Calculated properties

We ran MACE-MPA-0 (machine-learned potential) on Si_{As} (next to 2 Al and 2 In) in In2AlAs3 [I-4m2, No. 119] (1 of 15 replaced) and found that its substitution energy is 1.26 eV.